formula  space group  theory  result
CaBi2MnO6  R3  r2SCAN+U  second-order elastic constant C11 170 GPa; second-order elastic constant C12 129 GPa; second-order elastic constant C13 55.5 GPa; second-order elastic constant C33 123 GPa; second-order elastic constant C44 37.1 GPa; second-order elastic constant C14 -12.9 GPa
RbK2CrF8  P2/m  r2SCAN+U  main component V_zz of the EFG tensor at Rb 3.70 ×10²¹ V/m²; rubidium electric field gradient (EFG) asymmetry parameter 0.26; magnitude of the Rb quadrupole coupling constant 11.9 MHz; frequency of the uppermost Rb NQR line 6.03 MHz; main component V_zz of the EFG tensor at K -1.33 ×10²¹ V/m²; potassium electric field gradient (EFG) asymmetry parameter 0.98